Co₃Ni₂Si₁₀ [#12] | PET-OMat-S (machine-learned potential) | formation energy from the elements: -0.44 eV/atom
Ti₃Ta₃Al₂C₄ [#164] | DFT (PBE) | formation energy from the elements: -0.72 eV/atom
Mg₂PBr [#160] | PET-OMat-S+D3(BJ) (machine-learned potential) | formation energy from the elements: -0.80 eV/atom
CdMnTiO₄ [#74] | PBE+U | formation energy from the elements: -2.47 eV/atom
KNbO₂S [#99] | LAK (remark: doubtful: it includes the strain energy of another functional's geometry) | formation energy from the elements: -2.35 eV/atom
Sn₂W₂S₄Te₃Se, two-dimensional (2D) nanosheet | DFT (PBEsol) | formation energy from the elements: -0.16 eV/atom
Ni₃Cu₃Sb₂ [#25] | DFT (PBE) (remark: doubtful: it includes the strain energy of another functional's geometry) | formation energy from the elements: 0.01 eV/atom
BaCaTi₂O₆ [#6] | RPBE (remark: doubtful: it includes the strain energy of another functional's geometry) | formation energy from the elements: -3.00 eV/atom
CdGe2I6 [P-3m1] | optB88-vdW | formation energy from the elements: -0.82 eV/atom
SnTi₃S₈ [#81] | SevenNet-0 (machine-learned potential) | formation energy from the elements: -0.93 eV/atom
Ga₂AlN₃ [#186] | DFT (PBE) (remark: doubtful: it includes the strain energy of another functional's geometry) | formation energy from the elements: -0.76 eV/atom
CdI2 [R-3m] | optB86b-vdW (remark: doubtful: it includes the strain energy of another functional's geometry) | formation energy from the elements: -0.90 eV/atom [experiment: CdI2 (α (C6), P-3m1): formation enthalpy -200.7 kJ/mol, or -0.6934 eV/atom (298 K)]